Simulation summary

formula & case & functional & remark & vertical ionization energy from occupied level 7 (counted from the HOMO, degenerate levels as one) [eV] & vertical ionization energy from occupied level 8 (counted from the HOMO, degenerate levels as one) [eV] & vertical ionization energy from occupied level 9 (counted from the HOMO, degenerate levels as one) [eV] & vertical ionization energy from occupied level 10 (counted from the HOMO, degenerate levels as one) [eV] & vertical ionization energy from occupied level 11 (counted from the HOMO, degenerate levels as one) [eV] & vertical ionization energy from occupied level 12 (counted from the HOMO, degenerate levels as one) [eV] \\
\hline
gaseous WCl5(PMe3) & name: pentachloro(trimethylphosphine)tungsten & G0W0@ωB97X-D3(BJ)//ωB97X-D3(BJ) & not checked against measurements & 12.4 & 12.5 & 12.6 & 12.8 & 13.0 & 13.2 \\